Simulation summary

r²SCAN+rVV10 run on Ba4GeP4 (P-43n) finished: per-axis rms displacement of Ba atoms from equilibrium at 298 K = 0.109 angstrom, per-axis rms displacement of Ge atoms from equilibrium at 298 K = 0.091 angstrom, per-axis rms displacement of P atoms from equilibrium at 298 K = 0.108 angstrom